First-principles data

* Mn<sub>6</sub>YGe<sub>6</sub> [P6/mmm], arsenic incorporated on the germanium sublattice (AsGe) (site 2 of 3), with 16.7% arsenic: DFT-r2SCAN density of states within about 0.4 eV of the Fermi level 0.468 states/eV per atom, spin polarisation near the Fermi level -6.50 %, net spin moment of the cell 14.13 μB, largest spin moment on one atom 2.634 μB
* NiCo<sub>2</sub>TiSi<sub>2</sub> [P2<sub>1</sub>/m], neutral cobalt on the nickel site (CoNi), supercell size: 24 atoms: DFT-r2SCAN density of states within about 0.4 eV of the Fermi level 0.621 states/eV per atom
* CoNb<sub>3</sub> [Pm-3n], iridium incorporated on the cobalt sublattice (IrCo), 1 out of 8: LDA (VWN) density of states within about 0.4 eV of the Fermi level 1.046 states/eV per atom
* Mg3RuPd2In3 [P-62m]: HISS density of states within about 0.4 eV of the Fermi level 0.274 states/eV per atom
* In<sub>4</sub>PdSr [P2<sub>1</sub>/m], silver incorporated on the palladium sublattice (AgPd), 1 out of 4: HSE12 density of states within about 0.4 eV of the Fermi level 0.299 states/eV per atom
* Pt<sub>3</sub>Hf<sub>2</sub>CdMg [Pm]: AM05 density of states within about 0.4 eV of the Fermi level 0.450 states/eV per atom
* Al<sub>4</sub>Cu<sub>3</sub>AgTi<sub>4</sub> [Amm2]: vdW-DF density of states within about 0.4 eV of the Fermi level 0.791 states/eV per atom, spin polarisation near the Fermi level -6.34 %, largest spin moment on one atom 1.030 μB
* Ir<sub>6</sub>Ti<sub>2</sub>B [P4/mmm]: GAM density of states within about 0.4 eV of the Fermi level 0.405 states/eV per atom
* NiCoSi [Pnma], palladium incorporated on the silicon sublattice (PdSi), 1 out of 8: DFT-HSE06 density of states within about 0.4 eV of the Fermi level 0.283 states/eV per atom, spin polarisation near the Fermi level -8.24 %, net spin moment of the cell 12.54 μB, largest spin moment on one atom 1.682 μB
* MnCo2Sn [Fm-3m], Sb substituting for Mn, 1 in 8: DFT-r2SCAN density of states within about 0.4 eV of the Fermi level 0.438 states/eV per atom, spin polarisation near the Fermi level 8.86 %, net spin moment of the cell 39.17 μB, largest spin moment on one atom 3.575 μB
* Ga<sub>5</sub>Zr<sub>3</sub> [Cmcm]: DFT-PBEsol density of states within about 0.4 eV of the Fermi level 0.374 states/eV per atom
* Nb<sub>2</sub>Ti [I4/mmm], neutral niobium on the titanium site (NbTi), supercell size: 27 atoms: DFT-PBEsol density of states within about 0.4 eV of the Fermi level 1.535 states/eV per atom